First-principles data

Cd3BeSe4 (R3m) by r2SCAN -> electron effective mass 0.13 m_e
magnesium carbodiimide (R-3m), biaxially strained by -1% in the (11-20) plane by LDA (remark: doubtful) -> electron effective mass 0.93 m_e
H8N2ClF (F-43m), at p = 5 GPa by r2SCAN -> electron effective mass 0.44 m_e
CdMg7S6Se2 (P3m1), +3% biaxial strain in the (0001) plane, other dimensions held by MS0 -> electron effective mass 0.33 m_e